| Compound | System | Functional | Result |
|---|---|---|---|
| Si(111) with a monolayer of H (one on each outermost Si atom) | etch step (*Si)3Si• + CH3F(g) → (*Si)3SiF + CH3(g) (the dangling bond taking F from CH3F), cell area 1.15 nm² | r²SCAN+rVV10 | Si-F distance at the transition state (a bond that the reaction forms) 2.01 Å; F-C distance at the transition state (a bond that the reaction breaks) 1.66 Å; lower bound on the transition state's imaginary frequency 716 cm-1 |
| α-cristobalite SiO2(101) with 4.9 F per nm² | etch step (*O)3SiF + CH3F(g) → (*O)2SiF2 + *OCH3 (CH3F breaking the Si-O back bond), 1.63 nm² cell | r²SCAN+rVV10 | Si-F distance at the transition state (a bond that the reaction forms) 1.75 Å; O-C distance at the transition state (a bond that the reaction forms) 2.17 Å; F-C distance at the transition state (a bond that the reaction breaks) 2.07 Å; Si-O distance at the transition state (a bond that the reaction breaks) 1.71 Å; lower bound on the transition state's imaginary frequency 499 cm-1 |